Computed values

TlTe2O6 (space group Fd-3m) by r²SCAN -> imaginary part of the interband dielectric function at 3 eV 0.16, imaginary part of the interband dielectric function at 5 eV 2.0
intermetallic Hf2Pd9Sn (space group P4/mmm, tetragonal) by r²SCAN -> imaginary part of the interband dielectric function at 0.5 eV 9.3, imaginary part of the interband dielectric function at 0.75 eV 15, imaginary part of the interband dielectric function at 1 eV 35, imaginary part of the interband dielectric function at 1.25 eV 29, imaginary part of the interband dielectric function at 1.5 eV 35, imaginary part of the interband dielectric function at 2 eV 31
intermetallic Y3Au4Al7 (space group C2/m, monoclinic) by r²SCAN -> imaginary part of the interband dielectric function at 0.5 eV 65, imaginary part of the interband dielectric function at 0.75 eV 51, imaginary part of the interband dielectric function at 1 eV 44, imaginary part of the interband dielectric function at 1.25 eV 36, imaginary part of the interband dielectric function at 1.5 eV 30, imaginary part of the interband dielectric function at 2 eV 20
SrAgZn (space group C2/m) by r²SCAN -> imaginary part of the interband dielectric function at 3 eV 4.8, imaginary part of the interband dielectric function at 5 eV 3.4
Sc3MoRu4 (space group P4/mmm) by r²SCAN -> imaginary part of the interband dielectric function at 0.5 eV 70, imaginary part of the interband dielectric function at 0.75 eV 26, imaginary part of the interband dielectric function at 1 eV 24, imaginary part of the interband dielectric function at 1.25 eV 28, imaginary part of the interband dielectric function at 1.5 eV 35, imaginary part of the interband dielectric function at 2 eV 24
TiRuPt (space group Amm2) by r²SCAN -> imaginary part of the interband dielectric function at 0.5 eV 64, imaginary part of the interband dielectric function at 0.75 eV 39, imaginary part of the interband dielectric function at 1 eV 37, imaginary part of the interband dielectric function at 1.25 eV 37, imaginary part of the interband dielectric function at 1.5 eV 36, imaginary part of the interband dielectric function at 2 eV 39
Au2 Ga3 Hf2 Ir1 Zr1 (space group Amm2, orthorhombic) by r²SCAN -> imaginary part of the interband dielectric function at 3 eV 15, imaginary part of the interband dielectric function at 5 eV 12
intermetallic RuCu2Al3 (space group P4/mmm, tetragonal) by r²SCAN -> imaginary part of the interband dielectric function at 0.5 eV 42, imaginary part of the interband dielectric function at 0.75 eV 29, imaginary part of the interband dielectric function at 1 eV 27, imaginary part of the interband dielectric function at 1.25 eV 25, imaginary part of the interband dielectric function at 1.5 eV 20, imaginary part of the interband dielectric function at 2 eV 17
rhodium hydride (Rh3H8) (space group Pm-3m, cubic) by r²SCAN -> imaginary part of the interband dielectric function at 0.5 eV 22, imaginary part of the interband dielectric function at 0.75 eV 11, imaginary part of the interband dielectric function at 1 eV 23, imaginary part of the interband dielectric function at 1.25 eV 28, imaginary part of the interband dielectric function at 1.5 eV 24, imaginary part of the interband dielectric function at 2 eV 11
platinum boride (Pt4B) (space group Ccce, orthorhombic) by r²SCAN -> imaginary part of the interband dielectric function at 3 eV 9.8, imaginary part of the interband dielectric function at 5 eV 7.7
barium zinc germanide (BaZnGe) (space group P63/mmc, hexagonal) by r²SCAN -> imaginary part of the interband dielectric function at 0.5 eV 7.7, imaginary part of the interband dielectric function at 0.75 eV 9.5, imaginary part of the interband dielectric function at 1 eV 9.7, imaginary part of the interband dielectric function at 1.25 eV 20, imaginary part of the interband dielectric function at 1.5 eV 23, imaginary part of the interband dielectric function at 2 eV 13
Sr2Pt3AgGa4 (space group P-4m2) by r²SCAN -> imaginary part of the interband dielectric function at 0.5 eV 90, imaginary part of the interband dielectric function at 0.75 eV 64, imaginary part of the interband dielectric function at 1 eV 34, imaginary part of the interband dielectric function at 1.25 eV 29, imaginary part of the interband dielectric function at 1.5 eV 18, imaginary part of the interband dielectric function at 2 eV 14